Computed values

Q: What does r2SCAN+U give for SrMnOF4 [P2_1]?
A: The volume is 12.9 Å³ per atom.